DFT results

oxygen interstitial near the interface between orthorhombic Hf0.5Zr0.5O2(100) and amorphous Al2O3, 4.1 Å deep in the amorphous Al2O3 measured from interface #1, number of Al bonds 3 for charge 0 e and 3 for charge -2 e
functional: TASK
remark: one site in one model; a metastable level in HSE06; the defect moves or rebonds away from this site; its depth differs with its charge; the same calculation in HSE06 missed its lab check
transition level above valence band of orthorhombic Hf0.5Zr0.5O2 (0/-1): 2.27 eV

O vacancy with 2 N in place of 2 O beside it near the interface of orthorhombic Hf0.5Zr0.5O2(100) on amorphous SiO2, at a depth of 0.3 Å in orthorhombic Hf0.5Zr0.5O2, measured from interface 1
functional: TASK
remark: one site in one model; a metastable level in HSE06; includes a wider rearrangement of the stack; the same calculation in HSE06 missed its lab check
transition level above valence band of orthorhombic Hf0.5Zr0.5O2 (+3/+2): 1.40 eV